First-principles data

* HgBO2 in #2: the learned potential PET-MAD, at its own relaxed structure and not DFT's MLIP equilibrium volume V_0 15.48 Å^3/atom, ΔE_f (MLIP-only relaxation) -1.696 eV/atom, energy above the convex hull after relaxation with a machine-learned potential alone 19 meV/atom
* Cs2RbCaCl5 in P4/mmm: r²SCAN+rVV10 average volume per atom 36.1 Å^3/atom
* AgLaOTe in #129: r²SCAN+rVV10 crystallographic density D_x 7.38 g/cm³, cohesion energy 5.32 eV/atom
* Ba2H3I in #164: HSEsol theoretical minimum direct energy gap 3.39 eV, crystallographic density D_x 4.94 g/cm³
* La2NbSiN5 in Ima2: G0W0 with the Wannier-Mott model (from r²SCAN) (remark: estimated for the indirect exciton, with the direct one at 1.93 eV, and with the binding by the Wannier-Mott model) theoretical optical energy gap from BSE on top of G0W0 1.82 eV
* Sr2NiUO6 in #148: r²SCAN+U maximum atomic magnetic moment μ_max 1.69 μ_B, net magnetization 0.00 T, E(lowest non-FM order) − E(FM) -1 meV per magnetic atom
* Tl2CdBrCl3 in P21/m: PBE average volume per atom 35.7 Å^3/atom
* GdPt3P in #129: r2SCAN (remark: the magnetic order is undecided) maximum atomic magnetic moment μ_max 7.02 μ_B, net magnetization 0.00 T, unsigned degree of spin polarisation at E_F 0.0 %, E(lowest non-FM order) − E(FM) -2 meV per magnetic atom